Crystal, Space group, Case, Theory, Calculated band gap [eV]
YInAlN3, P4mm, at 3 GPa, PBEsol, 0.00